crystal	space group	theory	bulk modulus B [GPa]
Ca3Ni8Pt	R-3m, no. 166	DFT (r2SCAN)	123
NaMg4(AsO4)3	I-42d	DFT (r2SCAN)	122
YFeCoSi2	I-4m2, no. 119	DFT (r2SCAN)	122
Y2Rh3PtGe4	P-4m2, no. 115	DFT (r2SCAN)	153
Pd3TlH	Pm-3m	DFT (r2SCAN)	151
Ca2Ir4ZnGe3	P-4m2, no. 115	DFT (r2SCAN)	147
Mg2Pd3Zn3	Pmmm	DFT (r2SCAN)	111
NbRu3Ge2	P4/mmm, no. 123	DFT (r2SCAN)	243
EuPd	Cmcm	DFT (r2SCAN)	55
NH4GdP4O12	C2/c, no. 15	DFT (r2SCAN)	38
LaFe2AsN	Cmcm, no. 63	DFT (r2SCAN)	123
InAl8	I4/mmm, no. 139	DFT (r2SCAN)	83
Hf2ZnSi	P21/m, no. 11	DFT (r2SCAN)	143
NiCu4Au	C2/m, no. 12	DFT (r2SCAN)	170
ordered W0.375Mo0.625	Pmm2, no. 25	DFT (r2SCAN)	290
Fe2RuGa	F-43m, no. 216	DFT (r2SCAN)	197
Rh2AuAl3	P4/mmm, no. 123	DFT (r2SCAN)	184
Rh3Pt4	Immm, no. 71	DFT (r2SCAN)	234
Mg4IrPdGe2	P-6m2, no. 187	DFT (r2SCAN)	98
Ca2IrH5	I4mm, no. 107	DFT (r2SCAN)	56
RbMnBr3	P63cm, no. 185	r2SCAN+U+rVV10	19
CeCo2Ge2	I4/mmm	DFT (r2SCAN)	111
C18H24Au2Cl2N8P2	P-1, no. 2	r2SCAN+rVV10	12
diopside-type CaMgGe2O6	-	DFT (r2SCAN)	99